{"compound": "bismuth in place of an titanium atom in amorphous Ru50Ti50", "system": "site-averaged", "method": "RPBE on r2SCAN geometries", "remark": "the same calculation in r2SCAN missed its lab check; a learned potential made the glass; only 1 site gave a value; sites were chosen for an easy hop of the host's atom", "relative activation energy for vacancy hopping vs Ti (barrier difference less binding) [eV]": -1.04}
{"compound": "amorphous Ta2O5 with an areal OH density of 4.7 groups/nm²", "system": "reaction O-H* + O-AlMe(OiPr)* → (O)2Al(OiPr)* + CH4 (later ligand exchange; following O-H* + AlMe2(OiPr) → O-AlMe(OiPr)* + CH4; the grafted Al is bonded to one O and one OH of the surface), slab model with a 1.27 nm² lateral cell", "method": "r2SCAN+rVV10", "remark": "this method missed its lab check on barriers; may be largely strain; one patch of a glass that a learned potential made", "energy barrier [eV]": 0.86, "barrier for the back reaction of the adsorbed products [eV]": 1.40}
{"compound": "In-Zn-O in the amorphous phase (In:Zn at. ratio 1:5)", "system": "Zn atom (bonded to 5 O at 1.94 to 2.49 Å), quenched structure 3, no defects", "method": "LAK on r2SCAN geometries", "remark": "such values missed their lab check; a learned potential made the glass", "⁶⁷Zn quadrupolar coupling constant C_Q [MHz]": -21.9}
{"compound": "non-crystalline In2O3", "system": "O atom (bonded to 4 In at 2.14 to 2.24 Å), quenched structure 7, no defects", "method": "LAK on r2SCAN geometries", "remark": "such values missed their lab check; a learned potential made the glass; the sign means little, as η is near 1", "¹⁷O NMR quadrupolar coupling parameter C_Q [MHz]": -1.49}
{"compound": "IrSi", "space_group": "Pnma", "system": "Rh on Ir's site, rich limits set by the pure elements or spontaneous vacancies, ignoring other compounds", "method": "PBEsol on r2SCAN geometries", "remark": "not checked against measurements", "heat of solution of bulk rhodium at the Ir-rich limit [eV]": -0.37, "heat of solution of bulk rhodium at the Si-rich limit [eV]": -1.83}
{"compound": "CuAu-I ordered In0.5Ga0.5As", "space_group": "P-4m2", "system": "vacancy–Sn complex (V(In)–Sn(In)), ordered alloy, lowest-energy configuration for each charge state", "method": "r²SCAN", "remark": "not checked against measurements", "relaxation volume in charge state -2 with the Fermi level at the valence band maximum [Å³]": -26.1, "ΔV_rel (q = -2, E_F = E_C) [Å³]": -56.9, "dΔE_f/dε for (001) in-plane biaxial strain (positive in tension), q = -2, ε_F = 0 at the VBM [meV/%]": 191, "formation energy change per unit tensile strain under uniaxial stress along [100] (tetragonal axes), lowest value over orientations, q = -2, E_F at the valence band maximum [meV/%]": 93, "maximum strain derivative of the defect formation energy over orientations, uniaxial tension along [100] of the tetragonal cell, charge state -2, Fermi level at the VBM [meV/%]": 95}
{"compound": "zinc-blende ZnSe", "space_group": "F-43m", "system": "N on Se's site next to a vacancy of Se, in its lowest form at each charge", "method": "r²SCAN", "remark": "not checked against measurements", "relaxation volume in charge state +1 with the Fermi level at the valence band maximum [Å³]": -9.1, "ΔV_rel (q = +1, E_F = E_C) [Å³]": 1.4, "biaxial strain coefficient of the defect formation energy ((001) plane, tensile positive), lowest value over all orientations, charge state +1, Fermi energy at the valence-band edge [meV/%]": 6, "maximum dE_f/dε over defect orientations for biaxial tensile strain in the (001) plane, q = +1, E_F at the VBM [meV/%]": 43, "strain derivative of the defect formation energy for uniaxial stress along [110] (tensile strain positive), charge state +1, E_F at the VBM, minimum over defect orientations [meV/%]": -12, "strain coefficient of the formation energy (tension positive) for uniaxial loading along [110] with free lateral relaxation, most positive over orientations, charge +1, Fermi level at E_V [meV/%]": 23}
{"compound": "polar orthorhombic (Pca21) Hf0.5Zr0.5O2 with Be on 3.12% of the cation sites and compensating vacancies on 1.56% of the O sites", "system": "biaxially strained (-2%) (001) film, single Zr16Hf15BeO63 SQS, coherent polarization reversal by exchange of the polar and nonpolar spacer layers", "method": "HSE06 on r2SCAN+rVV10 geometries", "remark": "not checked against measurements", "barrier height for polarization switching [meV per formula unit]": 54.1}
{"compound": "bare AlN (10-10) substrate", "system": "surface N atom (bonded to 3 Al, and to Zn of the adsorbate; level with the adsorbate-free surface's top heavy atom) beside the adsorbed product of the step ZnEt2 → ZnEt* + Et*, 1.08 nm⁻² coverage", "method": "r2SCAN ΔSCF on r2SCAN+rVV10 geometries", "remark": "its lab check passed, but had no case like this; the product may have lower forms", "N 1s binding energy (referenced to the vacuum level of the adsorbate-free surface, calibrated to one measured line) [eV]": 401.12, "N 1s BE shift from the substrate signal [eV]": 0.02, "ΔBE_initial(N 1s) vs. substrate peak [eV]": 0.05, "N 1s core-level shift from the substrate line (final-state part only) [eV]": -0.03}
{"compound": "Ge(111), with one H on each top Ge atom", "system": "etch step (*Ge)2GeF2 + HF(g) + HF(g) → (*Ge)GeF3 + *GeH + HF(g) (HF breaking the Ge-Ge back bond, with a second HF as the proton's relay; once the site has reacted with 1 HF), 1.25 nm² cell", "method": "RPBE//r2SCAN+rVV10", "remark": "not checked against measurements", "total binding energy of the two coadsorbed reactants relative to the free molecules and surface (negative if bound) [eV]": -0.39, "ΣE(isolated products) − ΣE(isolated reactants) [eV]": 0.25, "E(adsorbed products) − E(separated reactants) [eV]": 0.16, "E_des of the gaseous product [eV]": 0.09}
{"compound": "corundum (Al2O3)", "system": "Zr–Ge complex (Zr(Al)–Ge(Al)), charge +1, spin 1/2, about C3 symmetry, nucleus: Al with 6 O at 1.82 to 2.06 Å, 2.92 Å from the atom with the most spin, mean of 3 alike", "method": "DD-PBE0 on HSE06 geometries", "remark": "this charge is never the stable one", "e²qQ/h of ²⁷Al [MHz]": -3.88, "atomic spin population (Voronoi partitioning) [electrons]": -0.001}
{"compound": "gaseous MnCp(CO)(PH3)", "system": "name: carbonyl(cyclopentadienyl)(phosphine)manganese", "method": "ωB97M-V//ωB97X-D3(BJ)", "remark": "a ground state's spin is unsure", "relative electronic energy of the quintet state (triplet = 0) [eV]": 0.40}
{"compound": "abstraction reaction AlH(CH3)2 + O → AlH(CH2)(CH3) + OH in the gas phase", "method": "ωB97X-D3(BJ)", "first reactant's reacting C–H bond length [angstrom]": 1.11, "MBO of the reacting C–H bond in reactant 1": 0.93, "Hirshfeld partial charge on the Al atom of the first reactant [e]": 0.55, "first-reactant Hirshfeld net charge on the reacting C [e]": -0.32}
{"compound": "In-Zn-O in the amorphous phase (In:Zn at. ratio 1:2)", "system": "O atom (bonded to 1 In and 3 Zn; 2.51 Å from the defect) at interstitial H (charge -1; as H on metal; nearest metals Zn at 1.6 Å, Zn at 1.7 Å, In at 2.8 Å, Zn at 2.8 Å and Zn at 3.3 Å)", "method": "LAK on r2SCAN geometries", "remark": "such values missed their lab check; a learned potential made the glass; usually not the lowest form at this charge", "¹⁷O NMR quadrupolar coupling parameter C_Q [MHz]": -1.41}
{"compound": "nickel silicide Ni3Si", "space_group": "Pm-3m", "system": "vacancy-mediated migration of Mo, Ni sublattice, paired with V_Ni, rich limits at the elemental references or the onset of spontaneous vacancy formation, other compounds not considered", "method": "PBEsol on r2SCAN geometries", "remark": "the same calculation in r2SCAN missed its lab check; an upper bound; diffusion in real samples may be far faster", "activation energy of diffusion with equilibrium vacancies, Ni-rich [eV]": 2.50, "activation energy of diffusion with equilibrium vacancies, Si-rich [eV]": 1.79}
{"compound": "aqueous reaction of the OH⁻ ion with HfF3-NHHf(OH)3 (a model cluster for the oxidised surface of hafnium nitride) that breaks the Hf–N bond", "system": "extra explicit H2O: 3, etchant: 1 mol/L, reaction type: hydrolysis", "method": "r2SCAN-D4/SMD//B3LYP-D4", "remark": "this method missed its lab check; the change with temperature is unreliable; the metal has fewer neighbors than in many solids, so may react far more easily than its film; the metal may hold too few waters; ωB97M-V's barriers on metals are below measured ones; forms with a further bridge, which can be much lower, were left out", "common logarithm of the transition-state theory (TST) rate per bond per second in 1 molar etchant at 80 °C": 1.1}
{"compound": "atomic bromine (one atom) on free-standing pristine ML 1H-MoS2", "system": "at its landing spot on the sheet", "method": "RPBE-D3(0) on r2SCAN+rVV10 geometries", "net magnetic moment [μB]": 1}
{"compound": "the reaction AlH(CH3)2* → Al(CH3)2* + H* on Al-terminated Al3Ti(110) precovered with 8.6 Br per nm²", "system": "1.4 nm² cell", "method": "harmonic transition-state theory on RPBE//rev-vdW-DF2", "remark": "the surface itself rearranges; the layer rearranges into a lower form than its reference; an adsorbed state may be short-lived; the layer has a lower arrangement that the search missed; counts from the reactant's rearranged layer; may include a further rebuilding of the surface; a lower path, on which other bonds change too, may exist", "log10 of the rate constant of the forward reaction in s⁻¹ at 200 °C": 9.7, "log10 of the rate constant of the forward reaction in s⁻¹ at 300 °C": 10.2, "log10 of the rate constant of the forward reaction in s⁻¹ at 400 °C": 10.6}
{"compound": "Si(110):H (1 H on each outermost Si)", "system": "one impact of a neutral 25 eV Ar atom, incident along the surface normal, aim point 0.1 Å from the topmost Si, trajectory 0.91 Å from H (1.2 Å above the top) and 0.10 Å from a top Si, T = 0 K, depth measured down from the topmost host atom (negative above)", "method": "r2SCAN molecular dynamics", "remark": "one trajectory, not a mean", "E_kin,slab(t = 1.2 fs) [eV]": 0.00, "E_kin,slab(t = 7.1 fs) [eV]": 0.01, "E_kin,slab(t = 13.1 fs) [eV]": 0.17, "E_kin,slab(t = 19.7 fs) [eV]": 1.27, "E_kin,slab(t = 26.9 fs) [eV]": 2.80, "E_kin,slab(t = 28.4 fs) [eV]": 4.56}
{"compound": "Zn2SnO4 (P4122) with Ga on 3.12% of the Zn sites (7.7×10²⁰ cm⁻³)", "system": "periodic array of neutral dopants, site beside 6 O, at the undoped r2SCAN lattice, site symmetry 2", "method": "r²SCAN", "remark": "not checked against measurements; another form is close in energy, and other methods may prefer it", "Δc/c upon cell relaxation [%]": 0.132, "lattice strain perpendicular to the c axis upon cell relaxation [%]": 0.068, "(Δa/a)/N_dopant [Å³]": 1.16, "calculated bandgap shift caused solely by the dopants' lattice strain [eV]": -0.012}
{"compound": "bare MgO(100)", "system": "F atom (bonded to C, and to Mg of the surface; F-C 1.52 Å, F-surface Mg 2.08 Å) of intact adsorbed hexafluorobutadiene, coverage 0.71 per nm²", "method": "PBEsol ΔSCF on r2SCAN+rVV10 geometries", "remark": "its lab check passed, but had no case like this; at best metastable, as a reacted form is lower", "F 1s binding energy (referenced to the vacuum level of the adsorbate-free surface, calibrated to one measured line) [eV]": 690.22}
{"compound": "β-Si3N4(0001) with 6.0 NH2/nm² and 6.0 NH/nm²", "system": "gain peak (mostly the Mo-N stretch of N bonded to Mo and Si) in the infrared difference spectrum (after less before, reacting groups only, field normal to the surface, 20 cm-1 line width) of the step N-MoF5* + N2H4 → N-MoF4(NHNH2)* + HF (earlier: MoF6 binds at N-H and loses F as HF; one surface proton had also moved), computational cell 1.5 nm² in area", "method": "r2SCAN+rVV10", "remark": "not checked against measurements; the product may have lower forms", "increase in infrared intensity per cell (equivalent single line of the same height) [km/mol]": 130}
{"compound": "exchange reaction MoH2Cl2(g) + BH3(g) → MoH3Cl(g) + BH2Cl(g)", "method": "transition-state theory with Eckart tunneling on PBE0-D3(BJ)//ωB97X-D3(BJ)", "remark": "not checked against measurements; in ωB97M-V at 300 °C it's limited by the products' separation, so only an upper bound; overstated, as the saddle lies below the reactants; the pair may be trapped as a complex", "log₁₀ of the second-order rate constant (cm³ molecule⁻¹ s⁻¹) in the infinite-pressure limit at 100 °C": -16.0, "log₁₀ of the second-order rate constant (cm³ molecule⁻¹ s⁻¹) in the infinite-pressure limit at 200 °C": -14.5, "log₁₀ of the second-order rate constant (cm³ molecule⁻¹ s⁻¹) in the infinite-pressure limit at 300 °C": -13.5, "log₁₀ of the second-order rate constant (cm³ molecule⁻¹ s⁻¹) in the infinite-pressure limit at 400 °C": -12.8}
{"compound": "lone Mg adatom at a square-microfaceted A step on Ni(111)", "method": "transition-state theory on RPBE", "remark": "the same calculation in r2SCAN+rVV10 missed its lab check on barriers; only a scale, as the barrier is under 3 kT", "terrace hopping rate per path at 25 °C [s⁻¹]": 6.1e+11, "terrace hopping rate per path at 100 °C [s⁻¹]": 7.7e+11, "terrace hopping rate per path at 250 °C [s⁻¹]": 1e+12, "terrace hopping rate per path at 400 °C [s⁻¹]": 1.2e+12}